Calculations on a Cu5Rh(010) slab [C2/m, no. 12] (7.3 Å thick film) with PET-OMat-S (machine-learned potential) yield a surface energy of 1.71 J/m².
Calculations on the (010) surface of MoCr [Cmmm] (8.5 Å film) with PET-OMat-S (machine-learned potential) yield a surface energy of 2.69 J/m².
With DFT-r2SCAN, we obtain for a caesium uranate(100) slab [I4/mmm, no. 139] (8.7 Å thick film) a surface energy of 0.51 J/m².
Calculations on the (110) surface of In2AsSb [Pmc21] (3.9 Å film) with DFT-r2SCAN yield a surface energy of 0.38 J/m².
Calculations on a Hf2ScSi2(100) slab [P4/mbm, no. 127] (14.0 Å thick film) with TM (remark: doubtful: it includes the strain energy of another functional's geometry) yield a surface energy of 2.44 J/m².
Calculations on the (101) surface of Zr2Ni2Au [P4/mbm] (10.4 Å film) with EAM (force field) yield a surface energy of 1.86 J/m².
Calculations on the (110) surface of TiVCoAl [F-43m] (4.2 Å film) with DFT (LDA) (remark: doubtful: it includes the strain energy of another functional's geometry) yield a surface energy of 2.43 J/m².
Calculations on the (010) surface of Ag2GeS2Te [Imm2] (11.9 Å film) with vdW-DF2 (remark: doubtful: it includes the strain energy of another functional's geometry) yield a surface energy of 0.35 J/m².
Calculations on a Bi2La3Te(11-20) slab [P-3m1, no. 164] (6.9 Å thick film) with DFT (LDA) (remark: doubtful: it includes the strain energy of another functional's geometry) yield a surface energy of 1.02 J/m².
With PET-MAD-S 1.6 (machine-learned potential), we obtain for a body-centered tetragonal elemental tin(101) slab [I4/mmm, no. 139] (15.4 Å thick film) a surface energy of 0.36 J/m². Measurements on Sn (I41/amd) find a mean surface energy of 0.673 J/m² (at melting point, in vacuum, zero creep).
Calculations on a RbClF(110) slab [I4/mmm, no. 139] (8.4 Å thick film) with DFT-HSE06 yield a surface energy of 0.11 J/m².
Calculations on a Ga5FeRu4(110) slab [P4/mmm, no. 123] (8.4 Å thick film) with HSEsol (remark: doubtful: it includes the strain energy of another functional's geometry) yield a surface energy of 1.88 J/m².
Calculations on an ordered PdGe0.5Si0.5(100) slab [P21, no. 4] (14.8 Å thick film) with BLYP (remark: doubtful: it includes the strain energy of another functional's geometry) yield a surface energy of 0.11 J/m².
Calculations on a tristrontium diphosphide(10-10) slab [P-3m1, no. 164] (13.2 Å thick film) with PET-OMat-S+D3(BJ) (machine-learned potential) yield a surface energy of 1.17 J/m².
Calculations on the (110) surface of Mo3GeSi5 [Imm2] (12.2 Å film) with DFT (LDA) (remark: doubtful: it includes the strain energy of another functional's geometry) yield a surface energy of 2.73 J/m².
With rev-vdW-DF2, we obtain for a magnesium carbodiimide(110) slab [I-42d, no. 122] (15.8 Å thick film) (remark: doubtful: it includes the strain energy of another functional's geometry) a surface energy of 0.42 J/m².
Calculations on a chalcopyrite CGSe(110) slab (4.0 Å thick film) with PBEsol+D3 yield a surface energy of 0.63 J/m².
Calculations on a W3VTa2(110) slab [P4/mmm, no. 123] (4.5 Å thick film) with r²SCAN+SOC yield a surface energy of 3.11 J/m².
With DFT-r2SCAN, we obtain for an InPdPtCa(110) slab [F-43m, no. 216] (7.1 Å thick film) a surface energy of 0.78 J/m².
Calculations on an In2AgBa2(010) slab [C2/m, no. 12] (5.2 Å thick film) with DFT-HSE06 (remark: doubtful: it includes the strain energy of another functional's geometry) yield a surface energy of 0.52 J/m².
Calculations on a stannic sulfide(110) slab [I-42d, no. 122] (6.1 Å thick film) with MS0 yield a surface energy of 0.35 J/m².
Calculations on the (110) surface of RhPt2Ni2Al5 [P4/mmm] (8.3 Å film) with SOGGA (remark: doubtful: it includes the strain energy of another functional's geometry) yield a surface energy of 1.74 J/m².
Calculations on a dihafnium nitride(001) slab [Pnnm, no. 58] (9.6 Å thick film) with DFT-PBEsol yield a surface energy of 2.60 J/m².
With DFT-PBEsol, we obtain for a Ga4Ti2La(100) slab [I4/mmm, no. 139] (3.4 Å thick film) a surface energy of 1.64 J/m².
Calculations on an AuPt3(110) slab [Pmmm, no. 47] (11.4 Å thick film) with WC (remark: doubtful: it includes the strain energy of another functional's geometry) yield a surface energy of 1.64 J/m².
Calculations on an ordered Zr0.2Ti0.8(110) slab [I4/m, no. 87] (13.9 Å thick film) with DFT-r2SCAN yield a surface energy of 2.00 J/m².
Calculations on a D019 InNi3(0001) slab (6.2 Å thick film) with DFT-HSE06 (remark: doubtful: it includes the strain energy of another functional's geometry) yield a surface energy of 1.25 J/m².
With r²SCAN+D3(BJ)-ATM+SOC, we obtain for the (10-11) surface of Mg3Ga [R-3m] (10.4 Å film) (remark: doubtful: it includes the strain energy of another functional's geometry) a surface energy of 0.78 J/m².
Calculations on the (101) surface of BaCo2Si2 [I4/mmm] (11.1 Å film) with MACE-MPA-0 (machine-learned potential) yield a surface energy of 1.22 J/m².
Calculations on an AuBa2P(110) slab [Fm-3m, no. 225] (13.8 Å thick film) with DFT-HSE06 yield a surface energy of 0.49 J/m².
With EAM (force field), we obtain for a CuAuZr(11-20) slab [P-6m2, no. 187] (11.2 Å thick film) a surface energy of 1.34 J/m².
Calculations on the (100) surface of ZrTi3N4 [I4/mmm] (4.3 Å film) with DFT-r2SCAN yield a surface energy of 1.47 J/m².